DFT results

1. bixbyite indium(III) oxide, Mo-Si pair (MoIn–SiIn), charge +2, spin 1, on the In site with 6 O at a mean 2.19 Å and the In site with 6 O at a mean 2.19 Å, about C1 symmetry: HSE06 hybrid DFT total indium spin population 0.06 electrons, total molybdenum spin population 1.61 electrons, total oxygen spin population 0.33 electrons, total silicon spin population 0.00 electrons